First-principles data

| Formula | Symmetry | Method | Net moment [μB/atom] |
|---|---|---|---|
| CeV2O7 | Pa-3 | r2SCAN+U | 0.00 |